Computed values

1. β-Ga$_2$O$_3$ in C2/m, nitrogen-on-oxygen substitution adjacent to a nitrogen-on-oxygen substitution, charge +1, spin 1/2, on the O site with 3 Ga at a mean 1.87 Å and the O site with 3 Ga at a mean 1.87 Å, about C2h symmetry, nucleus: Ga with 6 O at 1.93 to 2.08 Å, 3.74 Å from the atom with the most spin, mean of 4 alike: HSE06 (remark: this charge is never the stable one; the isotropic part lacks core polarization) smallest-magnitude principal value of the ⁶⁹Ga hyperfine tensor -3.61 MHz, middle principal value of A(⁶⁹Ga) by magnitude -4.69 MHz, ⁶⁹Ga principal hyperfine coupling constant (largest in magnitude) -4.80 MHz
2. ZnGaInO$_4$ in P2/m, lithium-on-zinc substitution adjacent to a nitrogen-on-oxygen substitution, Ga and Zn ordered in rows, charge -1, spin 1/2, on the O site with 2 Ga and 2 Zn at a mean 2.03 Å, about Cs symmetry, nucleus: Ga with 4 O at 1.88 to 2.09 Å and 1 N at 1.90 Å, 1.9 Å from the atom with the most spin, mean of 2 alike: HSE06 (remark: the isotropic part lacks core polarization) smallest-magnitude principal value of the ⁶⁹Ga hyperfine tensor -130 MHz, middle principal value of A(⁶⁹Ga) by magnitude -133 MHz, ⁶⁹Ga principal hyperfine coupling constant (largest in magnitude) -136 MHz
3. wurtzite GaN in P6$_3$mc, manganese-on-gallium substitution, charge +2, spin 1, about C3v symmetry, nucleus: Ga with 4 N at 1.94 to 1.96 Å, 5.53 Å from the atom with the most spin, mean of 3 alike: HSE06 (remark: the isotropic part lacks core polarization) smallest-magnitude principal value of the ⁶⁹Ga hyperfine tensor 1.88 MHz, middle principal value of A(⁶⁹Ga) by magnitude 1.91 MHz, ⁶⁹Ga principal hyperfine coupling constant (largest in magnitude) 2.27 MHz